First-principles data

CaSbS3 (space group R-3) by N12 → hole effective mass (harmonic mean over directions) 2.005 mₑ
wurtzite HgSe (space group P63mc) by r2SCAN → mass per unit volume 7.808 g cm⁻³, average nearest-neighbor distance 2.680 Å, a-axis lattice constant 4.378 Å, lattice parameter c 7.163 Å, average Se-site bond length (4 nearest neighbors) 2.683 Å [experimental value: HgSe (F-43m): density 8.245 g/cm³ (298 K)]